DFT (r2SCAN) gives KCuP<sub>3</sub>O<sub>9</sub> [P1] a magnetisation of 0.056 T.

DFT (r2SCAN) predicts that V<sub>3</sub>Mn<sub>2</sub>Co [P4/mmm] has a magnetisation of 0.25 T and a spin polarisation at Fermi level of 36 %.

DFT (r2SCAN) gives CaCo<sub>2</sub>ZnGe<sub>2</sub> [P-3m1] a magnetisation of 0.16 T and a spin polarisation at Fermi level of 22 %.

r2SCAN+U predicts that Li4MnTaO6 [C2] has a magnetisation of 0.42 T.

DFT (r2SCAN) gives Cu<sub>3</sub>NiCr<sub>8</sub>S<sub>16</sub> [R3m] a magnetisation of 0.48 T and a spin polarisation at Fermi level of 69 %.

r2SCAN+U gives Co<sub>2</sub>Mn<sub>3</sub>Ti(PO<sub>4</sub>)<sub>6</sub> [P1] a magnetisation of 0.082 T.

DFT (r2SCAN) predicts that LaNi<sub>3</sub> [R-3m] has a magnetisation of 0.078 T and a spin polarisation at Fermi level of -29 %.

DFT (r2SCAN) predicts that Sc<sub>7</sub>P<sub>3</sub> [P6<sub>3</sub>mc] has a magnetisation of 0.065 T and a spin polarisation at Fermi level of -28 %.